{"compound": "tetragonal Zn₅In₂S₈", "space_group": "I4̄m2", "method": "r2SCAN", "band-gap shift per unit pressure [meV/GPa]": 64.8, "calculated V(dE_g/dV) [eV]": -3.86, "calculated derivative of the smallest direct gap with respect to ln V [eV]": -3.86, "K [GPa]": 59.5}
{"compound": "monoclinic CaGaSbO₅", "space_group": "C2/c", "method": "r2SCAN", "band-gap shift per unit pressure [meV/GPa]": 70.3, "calculated V(dE_g/dV) [eV]": -7.37, "calculated derivative of the smallest direct gap with respect to ln V [eV]": -7.37, "K [GPa]": 105}
{"compound": "cubic SrSc₂O₄", "space_group": "Fd3̄m", "method": "r2SCAN", "band-gap shift per unit pressure [meV/GPa]": 8.3, "calculated V(dE_g/dV) [eV]": -1.15, "calculated derivative of the smallest direct gap with respect to ln V [eV]": -2.39, "K [GPa]": 138}
{"compound": "CaSiF6·2H2O", "space_group": "P21/c", "method": "r2SCAN", "band-gap shift per unit pressure [meV/GPa]": 74.8, "calculated V(dE_g/dV) [eV]": -3.26, "calculated derivative of the smallest direct gap with respect to ln V [eV]": -3.13, "K [GPa]": 43.6}
{"compound": "CoOF3", "space_group": "C2/m", "method": "r2SCAN+U+rVV10", "band-gap shift per unit pressure [meV/GPa]": 32.9, "calculated V(dE_g/dV) [eV]": -1.02, "calculated derivative of the smallest direct gap with respect to ln V [eV]": -0.92, "slope of ln(magnetic moment) vs. ln(volume)": 0.03, "K [GPa]": 31.0}
{"compound": "monoclinic MnNbVO₆", "space_group": "Cm", "method": "r2SCAN+U", "band-gap shift per unit pressure [meV/GPa]": -52.9, "calculated V(dE_g/dV) [eV]": 5.45, "calculated derivative of the smallest direct gap with respect to ln V [eV]": 4.28, "slope of ln(magnetic moment) vs. ln(volume)": -0.09, "K [GPa]": 103}
{"compound": "NaO2", "space_group": "Pnnm", "method": "r2SCAN", "band-gap shift per unit pressure [meV/GPa]": -2.7, "calculated V(dE_g/dV) [eV]": 0.09, "calculated derivative of the smallest direct gap with respect to ln V [eV]": 0.17, "slope of ln(magnetic moment) vs. ln(volume)": 0.20, "K [GPa]": 33.6}
{"compound": "triclinic C₇H₁₁KO₉S", "space_group": "P1̄", "method": "r2SCAN+rVV10", "band-gap shift per unit pressure [meV/GPa]": -23.5, "calculated V(dE_g/dV) [eV]": 0.44, "calculated derivative of the smallest direct gap with respect to ln V [eV]": 1.41, "K [GPa]": 18.7}
{"compound": "C6H7ClN2O2", "space_group": "P-1", "method": "r2SCAN+rVV10", "band-gap shift per unit pressure [meV/GPa]": -112, "calculated V(dE_g/dV) [eV]": 1.41, "calculated derivative of the smallest direct gap with respect to ln V [eV]": 0.97, "K [GPa]": 12.6}
{"compound": "monoclinic C₁₃H₁₅NOS₂", "space_group": "P2₁", "method": "r2SCAN+rVV10", "band-gap shift per unit pressure [meV/GPa]": 7.0, "calculated V(dE_g/dV) [eV]": -0.07, "calculated derivative of the smallest direct gap with respect to ln V [eV]": -0.10, "K [GPa]": 9.5}
{"compound": "K3GdSi2O7", "space_group": "P63/mcm", "method": "r2SCAN", "band-gap shift per unit pressure [meV/GPa]": 26.0, "calculated V(dE_g/dV) [eV]": -2.41, "calculated derivative of the smallest direct gap with respect to ln V [eV]": -2.32, "slope of ln(magnetic moment) vs. ln(volume)": 0.02, "K [GPa]": 92.6}
{"compound": "hexagonal Y₂AgAuSe₄", "space_group": "P6̄m2", "method": "r2SCAN+rVV10", "band-gap shift per unit pressure [meV/GPa]": -96.5, "calculated V(dE_g/dV) [eV]": 4.17, "calculated derivative of the smallest direct gap with respect to ln V [eV]": 4.17, "K [GPa]": 43.3}